Crystal & Symmetry & Case & Theory & Remark & Surface energy σ [J/m2] \\
\hline
MnFe2CoNi2 & P4mm & (110) surface, 6.9 Å film & DFT-PBEsol & - & 2.97 \\
AlB2P2As(1 0 0) & I-4m2, #119 & 8.6 Å thick layer & DFT-HSE06 & doubtful: it includes the strain energy of another functional's geometry & 1.21 \\
CsAuTeSe2(0 0 1) & C2/c, #15 & 7.3 Å thick layer & PBEsol+D3 & doubtful: it includes the strain energy of another functional's geometry & 0.26 \\
SrBeSbH(11-20) & P3m1, #156 & 12.6 Å thick layer & DFT-r2SCAN & - & 0.77 \\
Sr2Ag2In & C2/c & (100) surface, 5.1 Å film & r2SCAN+D4 & doubtful: it includes the strain energy of another functional's geometry & 0.66 \\
BeZn3S4(1 0 0) & I-42m, #121 & 7.8 Å thick layer & PET-OMat-S (machine-learned potential) & - & 1.22 \\
HfTaGe(0 0 1) & P4/nmm, #129 & 14.8 Å thick layer & DFT-r2SCAN & - & 2.26 \\
CsRh2As2(1 0 0) & I4/mmm, #139 & 8.0 Å thick layer & vdW-DF & doubtful: it includes the strain energy of another functional's geometry & 0.76 \\